First-principles data

Crystal & Space group & System & Method & Remark & Result \\
\hline
a-InGaZnO (In:Ga:Zn = 1:2:1) & - & O atom (bonded to 2 In and 1 Ga; 3.58 Å from the defect) at interstitial H (charge -1; as H on metal; nearest metals Zn at 1.7 Å, Ga at 1.9 Å, Zn at 2.6 Å, Ga at 2.9 Å and In at 3.0 Å) & r2SCAN meta-GGA & such values missed their lab check; a learned potential made the glass; usually not the lowest form at this charge; includes a lasting rearrangement of the glass & nuclear quadrupole coupling constant C_Q of ¹⁷O 5.33 MHz; EFG asymmetry parameter η 0.55 \\
amorphous oxide of Ga and Zn in the atomic ratio 1:2 & - & O atom (bonded to 3 Zn at 1.88 to 1.90 Å), quenched sample no. 1, free of defects & LAK on r2SCAN geometries & such values missed their lab check; a learned potential made the glass & nuclear quadrupole coupling constant C_Q of ¹⁷O 3.65 MHz \\
a-InGaZnO (In:Ga:Zn = 4:2:3) & - & O atom (bonded to 2 In and 2 Zn at 1.95 to 2.19 Å), quenched sample no. 1, free of defects & LAK on r2SCAN geometries & such values missed their lab check; a learned potential made the glass & nuclear quadrupole coupling constant C_Q of ¹⁷O -2.15 MHz \\
aqueous conversion of [Pb(C3H2O4)(H2O)3] (distorted seesaw, singlet, ligand bound by 1 carboxyl O) to [Pb(C3H2O4)(H2O)2] (seesaw, singlet, ligand bound by 2 carboxyl O) & - & balanced by liquid water; ligand, in any protonation state: malonate & PBE0-D3(BJ)/SMD//B3LYP-D4 with no outer waters & not checked against measurements & standard free energy change ΔG° at 25 °C -9.0 kJ mol⁻¹ \\
gas-phase reaction AlHBr2 → AlBr + HBr & - & - & RPBE//PBE0-D3(BJ) & the same calculation in ωB97M-V missed its lab check on main-group barriers & ΔH‡_298 (single step) 221.7 kJ mol⁻¹ \\
amorphous InGaZnO4 of low density (5.24 g/cm³) & - & H atom (of a hydroxyl; nearest O at 0.975 and 1.90 Å; its O has Zn at 1.97 Å (which has 4 O), In at 2.22 Å (5 O), In at 2.46 Å (3 O)) at interstitial H (charge -1; as a hydroxyl; nearest metals Zn at 2.5 Å, In at 2.5 Å, In at 2.6 Å, Zn at 2.6 Å and In at 3.6 Å) & LAK on r2SCAN geometries & such values missed their lab check, which had only other elements; a learned potential made the glass; metals trap two of the electrons, and in HSE06 such forms are almost never as stable as charge +1; includes a lasting rearrangement of the glass & ²H C_Q 0.265 MHz; EFG asymmetry parameter η 0.05 \\
methylated a-SiO₂ slab modeling SiOCH, bearing 2.8 Si-CH₃ groups and 1.4 OH groups per nm² & - & CF3COOH adsorbed, 1.45 nm² of surface per supercell & r2SCAN+rVV10 & not checked against measurements; one patch of a glass that a learned potential made; the slab may have a lower form & E_ads of the molecule (negative = bound) -0.83 eV \\
reaction Ru(C6H6)(chd)* → Ru(chd)* + C6H6* on Ru(0001) precovered with 1.3 chd per nm² & - & 1.59 nm² cell, chd: 1,3-cyclohexadiene & r2SCAN+rVV10//rev-vdW-DF2 & the same calculation in rev-vdW-DF2 missed its lab check on clean surfaces' barriers; the search may have missed a lower arrangement of the layer; the path may rise further; any barrier to entering the layer is left out; only an estimate, as no saddle converged & saddle-point energy with respect to the gaseous reactant -0.65 eV \\
p(2×2) asymmetric-dimer reconstruction of clean Ge(100) & - & C atom (bonded to H and 2 C; one of 3 alike) of intact adsorbed pyridine, adsorption density 0.78 nm⁻² & PBEsol ΔSCF on r2SCAN+rVV10 geometries & less sure, as electrons probably drifted into a level that the hole pulls down & BE(C 1s) relative to E_vac of the surface prior to adsorption (single-line experimental calibration) 290.29 eV \\
CCC adsorbed on Si-terminated C54-TiSi2(111) & - & - & r2SCAN+rVV10//rev-vdW-DF2 & the same calculation in rev-vdW-DF2 missed its lab check; the surface itself rearranges & reaction energy of formation from gaseous CH₄ and gaseous H₂ 5.71 eV \\
TiF₄ adsorbed on hydroxylated monoclinic HfO₂(1̄11) with 2.3 × 10¹⁴ terminal and 2.3 × 10¹⁴ bridging OH per cm² & - & molecular adsorption, coverage 0.76 nm⁻² & r2SCAN+rVV10 & distant slab atoms move, so it may depend on the cell's size & sum of the net atomic Bader charges over the adsorbate -0.26 e; change in vacuum level on adsorption 0.35 eV \\
clean (111) surface of copper & - & reaction TiBr4 → TiBr3* + Br*, 0.88 nm² of surface per supercell & rev-vdW-DF2//r2SCAN+rVV10 & r2SCAN+rVV10 missed its lab check on barriers; a lower path may exist; a structure isn't fully relaxed & activation barrier from the adsorbed state 0.13 eV; ΔE_TS (vs. separated reactants) -1.18 eV \\
one molecule of CH₄ on a suspended monolayer h-BN membrane lacking one nitrogen atom and the three atoms bonded to it (all 6 pore-rim atoms replaced by oxygen) & - & in the physisorbed state & r2SCAN+rVV10 & - & calculated occupied–unoccupied gap at the Brillouin-zone centre (68-atom periodic sheet) 5.37 eV \\
amorphous oxide of In and Zn in the atomic ratio 1:2 & - & O atom (bonded to 2 In and 2 Zn at 1.96 to 2.20 Å), quenched sample no. 2, free of defects & LAK on r2SCAN geometries & such values missed their lab check; a learned potential made the glass & nuclear quadrupole coupling constant C_Q of ¹⁷O 1.69 MHz \\
α-aluminum(III) oxide & R3̄c & iron substituting for aluminum (Fe_Al), net magnetization 5 μB (q = 0), 4 μB (q = -1) & r2SCAN meta-GGA & such values missed their lab check & emission FWHM at 0 K for electron capture in charge state 0 0.71 eV; emission linewidth at 0 K for hole capture by the -1 charge state 0.71 eV \\
beta-Si3N4 & P63/m & interstitial O, in its lowest form at each charge & HSE06 hybrid DFT & a doubtful state; not checked against measurements & (0/-2) charge transition level above the VBM at -1.5% hydrostatic volume change 2.465 eV; (0/-2) charge transition level above the VBM at +1.5% hydrostatic volume change 2.435 eV; Fermi level above E_V at which the stable charge state changes between 0 and -2, with -2% biaxial strain in the (001) plane 2.504 eV; Fermi level above E_V at which the stable charge state changes between 0 and -2, for the lowest-energy defect orientation at -1% strain under uniaxial stress along [100] 2.430 eV; Fermi level above E_V at which the stable charge state changes between 0 and -2, for the lowest-energy defect orientation at +1% strain under uniaxial stress along [100] 2.419 eV \\
hexagonal cobalt metal (Co) & P6₃/mmc & oxygen in an interstitial position (Oᵢ), ferromagnetic phase, O₂ pressure of 1 bar, in the absence of compound formation & r2SCAN on rescaled RPBE geometries & the same calculation in RPBE missed its lab check on heats of solution; this functional tends to overestimate metals' moments; beyond the dilute limit, so only a formal value & log10 of the oxygen solubility (atoms per host atom) at 100 °C -0.3 \\
cubic nickel (Ni) & Fm3̄m & solute element Ag at the (111)-oriented free surface, unreconstructed stepped (332) surface, 11.3 Å wide terraces, close-packed B steps with triangular microfacets, one first-layer Ni at the step bottom replaced by Ag every 7.3 Å along the step & GGA-PBEsol & converged only to about 0.04 eV & work function change relative to the clean surface -0.01 eV \\
cubic magnesium monoxide (MgO) & Fm3̄m & 1/6[1̄1̄2](111) slip & LDA on r2SCAN geometries & not checked against measurements & unstable stacking fault energy γ_usf with relaxation only normal to the slip plane 1641 mJ/m²; GSFE at full slip (normal relaxation only) 1638 mJ/m² \\
Gd–Ti co-doped polar o-phase ZrO₂ (Pca2_1) with Gd on 6.25% and Ti on 3.12% of cation sites, compensated by vacancies on 1.56% of O sites & - & stress-free cell, one SQS of composition Zr₂₉Gd₂TiO₆₃, uniform +P to -P reversal, polar ↔ spacer layers & r2SCAN+rVV10 & this method missed its lab check; real films switch at far lower fields & intrinsic E_c from the steepest slope of the path (forward) 6.8 MV/cm; intrinsic coercive field from max. dE/dP along the path, backward switching 6.2 MV/cm \\
5-layer stack of WS2 in AbA BaB AcA CaC AcA stacking & - & site order: bottom to top, uppercase = anion & HSE06 on r2SCAN+rVV10 geometries & not checked against measurements & VB edge position at Γ relative to E_vac on the upper side -5.545 eV; fraction of the VBM state localized on layer 1 from the bottom 4 %; fraction of the VBM state localized on layer 2 from the bottom 20 %; fraction of the VBM state localized on layer 3 from the bottom 39 %; fraction of the VBM state localized on layer 4 from the bottom 30 %; fraction of the VBM state localized on layer 5 from the bottom 7 % \\
the gas-phase reaction Mg(NMe2)2 → Mg(NMe2) + NMe2 & - & - & PBE0-D3(BJ) & - & r(Mg-N), leaving ligand, reactant geometry 1.894 Å; summed Wiberg-Mayer bond order to the departing ligand 0.39; reciprocal of the compliance constant of the bond that breaks 267 N/m; Bader charge of the leaving ligand in the reactant -0.84 e; D_e to unrelaxed fragments 267 kJ mol⁻¹ \\
amorphous Ga2O3 & - & O atom (neighbours Ga at 1.82 Å (which has 4 O), Ga at 1.82 Å (4 O); H at 1.94 Å; 1.94 Å from the defect) with the most spin in its sphere at interstitial H (charge 0; as H on metal; nearest metals Ga at 1.8 Å, Ga at 2.5 Å, Ga at 2.5 Å, Ga at 2.8 Å and Ga at 3.0 Å) & LAK on r2SCAN geometries & a learned potential made the glass; this form is never the stable one in HSE06 & s-orbital spin population in the atom's PAW sphere 0.010 electrons; atomic p spin population (PAW sphere) 0.322 electrons \\
gas-phase reaction AlHCl2 → AlHCl + Cl & - & - & optB88-vdW//PBE0-D3(BJ) & not checked against measurements & ΔH_r(T = 298 K) 471.4 kJ mol⁻¹ \\